Computed values

| Formula | Space group | Case | Theory | Remark | Highest stable charge [e] |
|---|---|---|---|---|---|
| orthorhombic Ta3N5 (tantalum(V) nitride) | No. 63 | Pb-for-Ta substitution, Wyckoff position 8f, coordinated by 6 N at 2.09 Å on average | DFT-HSE06 | not checked against measurements | 3 |